{"compound": "Pb₂ZrTiO₆ (PZT 50/50)", "space_group": "R3m", "system": "Co atom occupying a Ti lattice site (CoTi)", "method": "DD-RSH-CAM", "distance from the Co atom to its nearest neighbour, O (charge +4) [Å]": 1.92, "displacement of the Co atom from the lattice site (charge +4) [Å]": 0.26, "distance from the Co atom to its nearest neighbour, O (charge +3) [Å]": 1.93, "displacement of the Co atom from the lattice site (charge +3) [Å]": 0.16, "distance from the Co atom to its nearest neighbour, O (charge -1) [Å]": 1.88, "displacement of the Co atom from the lattice site (charge -1) [Å]": 0.06}